Simulation summary

Q: What does DFT-PBEsol give for Pt4Ru5 (space group I4/mmm)?
A: The energy of formation is -0.02 eV/atom.

Task: estimate the SCAN+rVV10 result for BiGaO3 (space group Pnma).
Answer: theoretical smallest direct gap 3.497 eV

Task: estimate the DFT-r2SCAN result for Cu2BaRb9Sb4 (space group P1) (middle dopant pair) (remark: doubtful: it includes the strain energy of another functional's geometry).
Answer: interaction energy of the pair (negative for attraction) -0.837 eV

Task: estimate the PBEsol+DMFT result for Cu3Co4Fe (space group Pmmm).
Answer: largest lasting moment of a d shell in the paramagnet 2.178 μB and largest instantaneous moment of a d shell 2.546 μB

Q: What does DFT-HSE06 give for Al3V5 (space group I4/mmm)?
A: The density of states within about 0.2 eV of the Fermi level is 0.514 states/eV per atom.

Task: estimate the DFT-HSE06 result for antimony substituting for tungsten in ε-W2C (site fraction 1/18).
Answer: substitution energy 4.20 eV

Q: What does optPBE-vdW give for the (110) facet of Ni4Rh (space group I4/mmm) (slab thickness = 7.2 Å)?
A: The work function is 5.15 eV.

Task: estimate the DFT-r2SCAN result for a thin (010)-oriented layer of Co3RbO6 (film thickness ~13 Å, plane indexed on the ordered lattice, Ir replacing the outermost Co atoms).
Answer: largest spin moment on one atom 0.797 μB